[harmonic transition-state theory on r²SCAN+rVV10//rev-vdW-DF2] cyclo[C(CHCH2)CHCHCHCH]* + O* → cyclo[C(CHCH)CHCHCHCH]* + OH* on Ir(211) (remark: the same calculation in rev-vdW-DF2 missed its lab check on barriers): log10 of the forward rate coefficient in s⁻¹ per surface site at 200 °C, for unit coverages of the reactants = -2.0, log10 of the forward rate coefficient in s⁻¹ per surface site at 300 °C, for unit coverages of the reactants = 0.6, log10 of the forward rate coefficient in s⁻¹ per surface site at 400 °C, for unit coverages of the reactants = 2.5, log10 of the reverse rate constant in s⁻¹ at 300 °C, per site at unit coverages = 3.1
[harmonic transition-state theory on r²SCAN+rVV10//rev-vdW-DF2] reaction NH* → H* + N* on Sc/Si-terminated ScSi(010) (axes c < a < b) (remark: the same calculation in rev-vdW-DF2 missed its lab check on barriers; the program warned about an electronic state): log10 of the rate constant of the forward reaction in s⁻¹ at 200 °C = -0.1, log10 of the rate constant of the forward reaction in s⁻¹ at 300 °C = 2.3, log10 of the rate constant of the forward reaction in s⁻¹ at 400 °C = 3.9
[harmonic transition-state theory on optB88-vdW//rev-vdW-DF2] CH2CCH(ads) → CH2C(ads) + CH(ads) on Al-terminated theta-CuAl2(001) (remark: the same calculation in rev-vdW-DF2 missed its lab check on barriers): log10 of the rate constant of the forward reaction in s⁻¹ at 200 °C = -4.3, log10 of the rate constant of the forward reaction in s⁻¹ at 300 °C = -1.1, log10 of the rate constant of the forward reaction in s⁻¹ at 400 °C = 1.1, log10 of the reverse rate constant in s⁻¹ at 300 °C, per site at unit coverages = -1.3
[harmonic transition-state theory on optB88-vdW//rev-vdW-DF2] elementary step CH3CH2OH* + * → CH2CH2OH* + H* on Ni(111) (remark: the same calculation in rev-vdW-DF2 missed its lab check on barriers): log10 of the rate constant of the forward reaction in s⁻¹ at 200 °C = 4.1, log10 of the rate constant of the forward reaction in s⁻¹ at 300 °C = 5.4, log10 of the rate constant of the forward reaction in s⁻¹ at 400 °C = 6.4, log10 of the reverse rate constant in s⁻¹ at 300 °C, per site at unit coverages = 7.3, log₁₀ of the surface reaction probability per collision from the gas phase at 300 °C = -4.8
[harmonic transition-state theory on rev-vdW-DF2] Al(CH3)2BrCl* decomposition to Al(CH3)BrCl* + CH3* on an Al-terminated γ-TiAl(110) slab (remark: this method missed its lab check on barriers; a lower path, on which other bonds change too, may exist): log10 of the rate constant of the forward reaction in s⁻¹ at 200 °C = 1.1, log10 of the rate constant of the forward reaction in s⁻¹ at 300 °C = 3.2, log10 of the rate constant of the forward reaction in s⁻¹ at 400 °C = 4.6, log10 of the reverse rate constant in s⁻¹ at 300 °C, per site at unit coverages = 0.9
[harmonic transition-state theory on rev-vdW-DF2] *Nb(CH3)3 → *Nb(CH3)2 + *CH3 on the Si-terminated (10-12) facet of NbSi2 (remark: this method missed its lab check on barriers; the surface itself rearranges; an earlier saddle may be higher; only an estimate, as no saddle converged): log10 of the rate constant of the forward reaction in s⁻¹ at 200 °C = 11.1, log10 of the rate constant of the forward reaction in s⁻¹ at 300 °C = 11.5, log10 of the rate constant of the forward reaction in s⁻¹ at 400 °C = 11.8
[harmonic transition-state theory on rev-vdW-DF2] H2O* + Cl* → HCl* + OH* on the Si-terminated IrSi(011) surface (b < a < c) (remark: this method missed its lab check on barriers; only an estimate, as no saddle converged): log10 of the forward rate coefficient in s⁻¹ per surface site at 200 °C, for unit coverages of the reactants = 8.6, log10 of the forward rate coefficient in s⁻¹ per surface site at 300 °C, for unit coverages of the reactants = 9.4, log10 of the forward rate coefficient in s⁻¹ per surface site at 400 °C, for unit coverages of the reactants = 9.9, log10 of the reverse rate constant in s⁻¹ at 300 °C, per site at unit coverages = 12.0
[harmonic transition-state theory on r²SCAN+rVV10//rev-vdW-DF2] the reaction TaNF3* → TaF3* + N* on N-terminated ε-TaN(10-11) (remark: the same calculation in rev-vdW-DF2 missed its lab check on barriers): log10 of the rate constant of the forward reaction in s⁻¹ at 200 °C = -32.1, log10 of the rate constant of the forward reaction in s⁻¹ at 300 °C = -24.2, log10 of the rate constant of the forward reaction in s⁻¹ at 400 °C = -18.7, log10 of the reverse rate constant in s⁻¹ at 300 °C, per site at unit coverages = -16.1
[harmonic transition-state theory on optB88-vdW//rev-vdW-DF2] the reaction CCCCC* → CCCC* + C* on Si-terminated CoSi2(111) (remark: the same calculation in rev-vdW-DF2 missed its lab check on barriers; the surface itself rearranges; the barrier may be far too high, as the path may not begin at the reactant's lowest pose): log10 of the rate constant of the forward reaction in s⁻¹ at 200 °C = -2.9, log10 of the rate constant of the forward reaction in s⁻¹ at 300 °C = -0.1, log10 of the rate constant of the forward reaction in s⁻¹ at 400 °C = 1.9, log10 of the reverse rate constant in s⁻¹ at 300 °C, per site at unit coverages = 9.5
[harmonic transition-state theory on RPBE//rev-vdW-DF2] elementary step NHN* + * → NH* + N* on Cu(111): log10 of the rate constant of the forward reaction in s⁻¹ at 200 °C = -4.1, log10 of the rate constant of the forward reaction in s⁻¹ at 300 °C = -1.3, log10 of the rate constant of the forward reaction in s⁻¹ at 400 °C = 0.7, log10 of the reverse rate constant in s⁻¹ at 300 °C, per site at unit coverages = 2.4
[harmonic transition-state theory on optB88-vdW//rev-vdW-DF2] the reaction RhI* → Rh* + I* on Al/Rh-terminated RhAl(110) (remark: the same calculation in rev-vdW-DF2 missed its lab check on barriers): log10 of the rate constant of the forward reaction in s⁻¹ at 200 °C = 8.9, log10 of the rate constant of the forward reaction in s⁻¹ at 300 °C = 9.5, log10 of the rate constant of the forward reaction in s⁻¹ at 400 °C = 10.0, log10 of the reverse rate constant in s⁻¹ at 300 °C, per site at unit coverages = 10.3
[harmonic transition-state theory on optB88-vdW//rev-vdW-DF2] dissociation step *CHCCCCH → *CHCCC + *CH on the (110) facet of Mo (remark: the same calculation in rev-vdW-DF2 missed its lab check on barriers): log10 of the rate constant of the forward reaction in s⁻¹ at 200 °C = 8.2, log10 of the rate constant of the forward reaction in s⁻¹ at 300 °C = 9.1, log10 of the rate constant of the forward reaction in s⁻¹ at 400 °C = 9.7, log10 of the reverse rate constant in s⁻¹ at 300 °C, per site at unit coverages = 1.7
[harmonic transition-state theory on rev-vdW-DF2] decomposition of adsorbed CCN to adsorbed CN and adsorbed atomic carbon on Al/Ni-terminated NiAl(110) (remark: this method missed its lab check on barriers): log10 of the rate constant of the forward reaction in s⁻¹ at 200 °C = -0.8, log10 of the rate constant of the forward reaction in s⁻¹ at 300 °C = 1.7, log10 of the rate constant of the forward reaction in s⁻¹ at 400 °C = 3.4, log10 of the reverse rate constant in s⁻¹ at 300 °C, per site at unit coverages = 0.8
[harmonic transition-state theory on optB88-vdW//rev-vdW-DF2] dissociation of adsorbed Al(N(CH3)2)Br into adsorbed AlBr and N(CH3)2 on Al-terminated Al3Ta(110) (remark: the same calculation in rev-vdW-DF2 missed its lab check on barriers): log10 of the rate constant of the forward reaction in s⁻¹ at 200 °C = 1.3, log10 of the rate constant of the forward reaction in s⁻¹ at 300 °C = 3.4, log10 of the rate constant of the forward reaction in s⁻¹ at 400 °C = 4.9
[harmonic transition-state theory on rev-vdW-DF2] reaction SiN(C(CH3)(NCH(CH3)2))(CH(CH3)2)* → iPr-amd* + Si* on Ni-terminated δ-Ni2Si(100) (axes b < a < c), iPr-amd: N,N'-diisopropylacetamidinate (remark: this method missed its lab check on barriers; the surface itself rearranges): log10 of the rate constant of the forward reaction in s⁻¹ at 200 °C = 2.8, log10 of the rate constant of the forward reaction in s⁻¹ at 300 °C = 4.5, log10 of the rate constant of the forward reaction in s⁻¹ at 400 °C = 5.7, log10 of the reverse rate constant in s⁻¹ at 300 °C, per site at unit coverages = 6.3
[harmonic transition-state theory on optB88-vdW//rev-vdW-DF2] the reaction AlClI3* → AlClI2* + I* on Al/Ir-terminated IrAl(110) (remark: the same calculation in rev-vdW-DF2 missed its lab check on barriers; a bond is so stretched that an adsorbate may be little more than its pieces; the saddle has no imaginary mode on a rigid slab; further bonds break past the saddle): log10 of the rate constant of the forward reaction in s⁻¹ at 200 °C = 12.1, log10 of the rate constant of the forward reaction in s⁻¹ at 300 °C = 12.1, log10 of the rate constant of the forward reaction in s⁻¹ at 400 °C = 12.1
[harmonic transition-state theory on rev-vdW-DF2] CH3NC(CH3)NCH2* → CH3NC(CH3)NCH* + H* on the Al-terminated RuAl(100) surface (remark: this method missed its lab check on barriers): log10 of the rate constant of the forward reaction in s⁻¹ at 200 °C = -0.6, log10 of the rate constant of the forward reaction in s⁻¹ at 300 °C = 1.9, log10 of the rate constant of the forward reaction in s⁻¹ at 400 °C = 3.6, log10 of the reverse rate constant in s⁻¹ at 300 °C, per site at unit coverages = 8.5, log₁₀ of the surface reaction probability per collision from the gas phase at 300 °C = 0.0
[harmonic transition-state theory on optB88-vdW//rev-vdW-DF2] the reaction Ti(CH3)(Cp)* → Ti(CH3)* + (Cp)* on Si-terminated C54-TiSi2(111) (remark: the same calculation in rev-vdW-DF2 missed its lab check on barriers): log10 of the rate constant of the forward reaction in s⁻¹ at 200 °C = 0.4, log10 of the rate constant of the forward reaction in s⁻¹ at 300 °C = 2.9, log10 of the rate constant of the forward reaction in s⁻¹ at 400 °C = 4.6
[harmonic transition-state theory on optB88-vdW//rev-vdW-DF2] elementary step CH2CHCCHCHCHC* + * → CHCHCCHCHCHC* + H* on Rh(111) (remark: the same calculation in rev-vdW-DF2 missed its lab check on barriers): log10 of the rate constant of the forward reaction in s⁻¹ at 200 °C = 8.5, log10 of the rate constant of the forward reaction in s⁻¹ at 300 °C = 9.3, log10 of the rate constant of the forward reaction in s⁻¹ at 400 °C = 9.8, log10 of the reverse rate constant in s⁻¹ at 300 °C, per site at unit coverages = 8.0
[harmonic transition-state theory on RPBE//rev-vdW-DF2] C2H5* → C2H4* + H* on the Ni/Si-terminated NiSi(010) surface (lattice parameters b < a < c): log10 of the rate constant of the forward reaction in s⁻¹ at 200 °C = -1.8, log10 of the rate constant of the forward reaction in s⁻¹ at 300 °C = 0.6, log10 of the rate constant of the forward reaction in s⁻¹ at 400 °C = 2.4, log10 of the reverse rate constant in s⁻¹ at 300 °C, per site at unit coverages = -1.0
[harmonic transition-state theory on optB88-vdW//rev-vdW-DF2] BBB_ad → B2_ad + B_ad on RhSi(011) (MnP-type, Si-terminated, axes b < a < c) (remark: the same calculation in rev-vdW-DF2 missed its lab check on barriers): log10 of the rate constant of the forward reaction in s⁻¹ at 200 °C = 3.1, log10 of the rate constant of the forward reaction in s⁻¹ at 300 °C = 4.8, log10 of the rate constant of the forward reaction in s⁻¹ at 400 °C = 5.9, log10 of the reverse rate constant in s⁻¹ at 300 °C, per site at unit coverages = 11.4
[harmonic transition-state theory on optB88-vdW//rev-vdW-DF2] the reaction CH2NCH2* → CH2NCH* + H* on Si-terminated tetragonal MoSi2(112) (remark: the same calculation in rev-vdW-DF2 missed its lab check on barriers): log10 of the rate constant of the forward reaction in s⁻¹ at 200 °C = 1.8, log10 of the rate constant of the forward reaction in s⁻¹ at 300 °C = 3.8, log10 of the rate constant of the forward reaction in s⁻¹ at 400 °C = 5.2, log10 of the reverse rate constant in s⁻¹ at 300 °C, per site at unit coverages = 5.3
[harmonic transition-state theory on RPBE//rev-vdW-DF2] the reaction CHCO* → CHC* + O* on Ru(0001): log10 of the rate constant of the forward reaction in s⁻¹ at 200 °C = -2.1, log10 of the rate constant of the forward reaction in s⁻¹ at 300 °C = 0.5, log10 of the rate constant of the forward reaction in s⁻¹ at 400 °C = 2.3, log10 of the reverse rate constant in s⁻¹ at 300 °C, per site at unit coverages = -4.9
[harmonic transition-state theory on rev-vdW-DF2] surface dissociation step SiF2I* + * → SiFI* + F* on Co/Si-terminated CoSi(100) (remark: this method missed its lab check on barriers; no saddle was found on the path): log10 of the rate constant of the forward reaction in s⁻¹ at 200 °C = 7.1, log10 of the rate constant of the forward reaction in s⁻¹ at 300 °C = 8.2, log10 of the rate constant of the forward reaction in s⁻¹ at 400 °C = 9.1, log10 of the reverse rate constant in s⁻¹ at 300 °C, per site at unit coverages = 12.5